Calculated properties

Calculations on Nb_Ti (site 1 of 2) in MoVTi₂C₄ in #160 (1 in 8) with r²SCAN (remark: doubtful: the cells may differ in a second way, such as a distortion that only some of them made, so their differences needn't come from the stated change) yield an average DOS within approximately ±0.4 eV of the Fermi level of 0.333 states/eV per atom. With HSE06, we obtain for N_B in Fe₃ZrB₂ in #191 (1 in 12) an average DOS within approximately ±0.4 eV of the Fermi level of 0.406 states/eV per atom, a spin polarisation of the electronic states near the Fermi level of 0.02 %, a total spin magnetic moment of the cell of 45.69 μB and a maximum spin magnetic moment on a single atom of 2.679 μB. With LDA, we obtain for Ir₂FeTi₃ in #123 an average DOS within approximately ±0.4 eV of the Fermi level of 0.865 states/eV per atom. With PBEsol, we obtain for Ta_Zr in WZrO₄ in #141 (1 in 4) an average DOS within approximately ±0.4 eV of the Fermi level of 0.786 states/eV per atom.